{"compound": "BeNaAs", "space_group": "P6_3/mmc, no. 194", "method": "r²SCAN", "nearest neighbours (Be–As) [Å]": 2.20, "nearest neighbours (Na–Be) [Å]": 3.13}
{"compound": "CrLiSi2O6", "space_group": "C2/c, no. 15", "method": "r2SCAN+U", "nearest neighbours (Si–O) [Å]": 1.60, "nearest neighbours (Cr–O) [Å]": 1.93, "nearest neighbours (Li–O) [Å]": 2.04}
{"compound": "Mn4Ca5O9", "space_group": "Cm, no. 8", "method": "r2SCAN+U", "nearest neighbours (Mn–O) [Å]": 2.20, "nearest neighbours (Ca–O) [Å]": 2.31}
{"compound": "Pt5P2", "space_group": "C2/c", "method": "r²SCAN", "nearest neighbours (Pt–P) [Å]": 2.31}
{"compound": "CaBr2·6H2O", "space_group": "P321, no. 150", "method": "r2SCAN+rVV10", "nearest neighbours (O–H) [Å]": 0.97, "nearest neighbours (H–Br) [Å]": 2.36, "nearest neighbours (Ca–O) [Å]": 2.43}
{"compound": "SnP2O7", "space_group": "P-1, no. 2", "method": "r²SCAN", "nearest neighbours (P–O) [Å]": 1.50, "nearest neighbours (Sn–O) [Å]": 2.02}
{"compound": "Zn2MnBa2As2O2", "space_group": "I4/mmm, no. 139", "method": "r²SCAN", "nearest neighbours (Mn–O) [Å]": 2.11, "nearest neighbours (Zn–As) [Å]": 2.57, "nearest neighbours (Ba–O) [Å]": 2.76}
{"compound": "K2La2Ti3O10", "space_group": "I4/mmm", "method": "r²SCAN", "nearest neighbours (Ti–O) [Å]": 1.74, "nearest neighbours (La–O) [Å]": 2.55, "nearest neighbours (K–O) [Å]": 2.75}
{"compound": "In2O3", "space_group": "Pnma", "method": "r²SCAN", "nearest neighbours (In–O) [Å]": 2.09}
{"compound": "C15 V2Ta", "space_group": "Fd-3m, no. 227", "method": "r²SCAN", "nearest neighbours (V–V) [Å]": 2.51, "nearest neighbours (Ta–V) [Å]": 2.94}
{"compound": "CuEr3SiS7", "space_group": "P6_3, no. 173", "method": "r²SCAN", "nearest neighbours (Si–S) [Å]": 2.10, "nearest neighbours (Cu–S) [Å]": 2.22, "nearest neighbours (Er–S) [Å]": 2.72}
{"compound": "ZnMnO3", "space_group": "R-3", "method": "r2SCAN+U", "nearest neighbours (Mn–O) [Å]": 1.90, "nearest neighbours (Zn–O) [Å]": 1.98}
{"compound": "BiSb3S6", "space_group": "P2_1/m, no. 11", "method": "r2SCAN+rVV10", "nearest neighbours (Sb–S) [Å]": 2.43, "nearest neighbours (Bi–S) [Å]": 2.77}
{"compound": "Ba2H3Br", "space_group": "P-3m1, no. 164", "method": "r²SCAN", "nearest neighbours (Ba–H) [Å]": 2.60, "nearest neighbours (H–H) [Å]": 2.82, "nearest neighbours (Ba–Br) [Å]": 3.46}
{"compound": "Pt2Sc2O7", "space_group": "Fd-3m", "method": "r²SCAN", "nearest neighbours (Pt–O) [Å]": 2.00, "nearest neighbours (Sc–O) [Å]": 2.13}
{"compound": "Mg3CrN4", "space_group": "Pmn21", "method": "r²SCAN", "nearest neighbours (Cr–N) [Å]": 1.71, "nearest neighbours (Mg–N) [Å]": 2.03}
{"compound": "CoSO4", "space_group": "Pnma", "method": "r2SCAN+U", "nearest neighbours (S–O) [Å]": 1.46, "nearest neighbours (Co–O) [Å]": 2.00}
{"compound": "Mg6GeO8", "space_group": "Fm-3m", "method": "r²SCAN", "nearest neighbours (Ge–O) [Å]": 1.91, "nearest neighbours (Mg–O) [Å]": 2.10}
{"compound": "Hf2Gd2O7", "space_group": "C2/m, no. 12", "method": "r²SCAN", "nearest neighbours (Hf–O) [Å]": 1.95, "nearest neighbours (Gd–O) [Å]": 2.23}
{"compound": "Zr6C5O", "space_group": "C2/m, no. 12", "method": "r²SCAN", "nearest neighbours (Zr–C) [Å]": 2.29, "nearest neighbours (Zr–O) [Å]": 2.39}
{"compound": "ordered Mg0.25Zn0.75S", "space_group": "Pm, no. 6", "method": "r²SCAN", "nearest neighbours (Zn–S) [Å]": 2.32, "nearest neighbours (Mg–S) [Å]": 2.41}
{"compound": "BiAsSe3", "space_group": "R3m, no. 160", "method": "r2SCAN+rVV10", "nearest neighbours (As–Se) [Å]": 2.66, "nearest neighbours (Bi–Se) [Å]": 2.82}
{"compound": "monoclinic NiP2", "method": "r²SCAN", "nearest neighbours (Ni–P) [Å]": 2.19}
{"compound": "NdNaSe2", "space_group": "R-3m, no. 166", "method": "r2SCAN+rVV10", "nearest neighbours (Nd–Se) [Å]": 2.96, "nearest neighbours (Na–Se) [Å]": 3.03}